compound & case & functional & remark & Hill bulk modulus [GPa] & Hill shear modulus [GPa] \\
\hline
Pca21-phase HfO$_2$ with calcium on 3.12% of its cation sites, 1.56% of its O sites vacant to compensate and a further 1.56% vacant without compensation & cell and ions relaxed to zero stress, single Hf$_{31}$CaO$_{62}$ SQS cell & LDA & not checked against measurements & 228 & 110 \\
polar orthorhombic (Pca21) HfO2 with Sc on 9.38% of the cation sites and V on 9.38% of the cation sites & stress-free, one quasi-random Hf26Sc3V3O64 cell & r2SCAN+rVV10 & not checked against measurements; uncertain, as one strain is very soft & 143 & 73 \\
La-substituted polar orthorhombic Hf$_{0.25}$Zr$_{0.75}$O$_2$ with La on 6.25% of cation sites and 1.56% of the O sites vacant to compensate it & cell and ions relaxed to zero stress, single Zr$_{23}$Hf$_7$La$_2$O$_{63}$ SQS cell & LDA & not checked against measurements & 211 & 100 \\
Ba,Nb-codoped polar orthorhombic Hf$_{0.5}$Zr$_{0.5}$O$_2$ (Pca2₁) with 6.25% Ba and 12.5% Nb on the cation sites & cell and ions relaxed to zero stress, single Hf$_{13}$Zr$_{13}$Nb$_4$Ba$_2$O$_{64}$ SQS cell & PBEsol & not checked against measurements & 175 & 91 \\
Al,Mo-codoped polar orthorhombic HfO$_2$ (Pca2₁) with 6.25% Al and 3.12% Mo on the cation sites & cell and ions relaxed to zero stress, single Hf$_{29}$Al$_2$MoO$_{64}$ SQS cell & r²SCAN & not checked against measurements; uncertain, as one strain is very soft & 139 & 90 \\
polar orthorhombic (Pca21) Hf$_{0.5}$Zr$_{0.5}$O$_2$ with La on 6.25% of the cation sites and H on 3.12% of the anion sites & cell and ions relaxed to zero stress, single Hf$_{15}$Zr$_{15}$La$_2$O$_{62}$H$_2$ SQS cell & PBEsol & not checked against measurements & 201 & 100 \\
tetragonal (P42/nmc) HfO2 with Sr on 6.25% of the cation sites and Mo on 6.25% of the cation sites & stress-free, one quasi-random Hf28Sr2Mo2O64 cell & r2SCAN+rVV10 & not checked against measurements; the tetragonal cell is distorted, and is tetragonal only on average & 211 & 62 \\
Y,V-codoped polar orthorhombic Hf$_{0.5}$Zr$_{0.5}$O$_2$ (Pca2₁) with 9.38% Y and 9.38% V on the cation sites & cell and ions relaxed to zero stress, single Hf$_{13}$Zr$_{13}$Y$_3$V$_3$O$_{64}$ SQS cell & LDA & not checked against measurements; uncertain, as one strain is very soft & 195 & 78 \\
Ge,Sn-codoped polar orthorhombic ZrO$_2$ (Pca2₁) with 3.12% Ge and 3.12% Sn on the cation sites & cell and ions relaxed to zero stress, single Zr$_{30}$GeSnO$_{64}$ SQS cell & r²SCAN & not checked against measurements & 180 & 95 \\